First-principles data

wurtzite InP, +4.5% [11-20]/[0001] shear strain by vdW-DF-cx -> lowest optical phonon at the zone centre (negative if imaginary) 44.33 cm⁻¹
AuCuIn4 (P4/mmm) by BLYP -> volume 25.9 Å³/atom
HfAuAl (No. 216), +0.5% biaxial strain parallel to (001) by DFT-HSE06 -> theoretical band gap 0.94 eV
RbPS3 (No. 71) by MACE-MPA-0 (machine-learned potential) -> volume 29.6 Å³/atom
Nb3V (No. 63) by AM05 -> density of states within about 0.2 eV of the Fermi level 1.478 states/eV per atom
In (I4/mmm) by DFT-r2SCAN (remark: doubtful: the k-mesh, or the interpolation on it, may be too coarse) -> lattice constant a 3.288 Å, lattice constant c 4.848 Å, mean distance to the nearest neighbour 3.288 Å, shortest distance from In to its first shell of neighbours 3.288 Å, longest distance from In to its first shell of neighbours 3.359 Å; vs measured: a = 4.598 Å (tetragonal, 298 K, face-centred cell)
HfNb2TaN4 (No. 156) by DFT-r2SCAN -> resistivity from phonons at 300 K (in the basal plane) 27.53 μΩ cm, resistivity from phonons at 300 K (along c) 147.4 μΩ cm, electron-phonon coupling constant λ 0.297, electrons' mean free path at 300 K 8.689 nm
Li2Hg2PSb (No. 160) by TM -> density of states within about 0.2 eV of the Fermi level 0.069 states/eV per atom
In4Al3As2Sb5 (No. 160), +2% [0001] uniaxial strain by DFT-HSE06 -> energy relative to the unstrained cell 3.486 meV/atom, uniaxial stress, positive in tension 1.824 GPa
CuPb2As3 (No. 9), +3% biaxial strain parallel to (010) by DFT-HSE06 -> volume 28.5 Å³/atom
MgPdF6 (No. 225) by DFT-PBEsol -> bulk modulus 79 GPa
LaInS2 (No. 166) by DFT-PBEsol (remark: without LO-TO splitting) -> top optical phonon 234 cm-1
LiBaInSb2 (No. 119) by DFT-PBEsol -> elastic constant C44 12.30 GPa, Poisson's ratio (Hill average) 0.303, longitudinal speed of sound in a polycrystal 3.238 km/s, transverse speed of sound in a polycrystal 1.721 km/s, elastic Debye temperature 186.3 K
Al4SbAs3 (No. 4) by HISS -> theoretical band gap 1.00 eV
Zn2ZrTiO6 (No. 146) by N12 -> theoretical smallest direct gap 3.280 eV
CdIn2SnO6 (No. 146) by r2SCAN+D3(BJ) -> hole mass (harmonic mean over directions) 1.944 m_e
PdSi2 (No. 58) by DFT-PBEsol -> density of states within about 0.2 eV of the Fermi level 0.309 states/eV per atom, shear modulus (Hill average) 55.78 GPa, Young's modulus (Hill average) 148.4 GPa, Poisson's ratio (Hill average) 0.331, longitudinal speed of sound in a polycrystal 6.168 km/s, transverse speed of sound in a polycrystal 3.104 km/s
ScTlS2 (No. 166) by DFT-r2SCAN -> volume 23.3 Å³/atom
Li2O (P42/mnm), +0.75% uniaxial strain along [100] by DFT-r2SCAN -> theoretical smallest direct gap 4.220 eV
Mg3ZnSn2O8 (No. 166) by DFT-PBEsol (remark: doubtful) -> static permittivity 11.1
BeZn3Se4 (P-4m2) by r2SCAN+D3(BJ) -> energy of formation -0.83 eV/atom
Y2Rh2In (No. 71) by PET-OMat-S (machine-learned potential) -> lowest optical phonon at the zone centre (negative if imaginary) 84.05 cm⁻¹
Cs4MoWO4S4 (No. 5) by DFT-HSE06 -> theoretical band gap 3.50 eV
Zr2WNi (P4/mmm) by HSEsol -> theoretical band gap 0.00 eV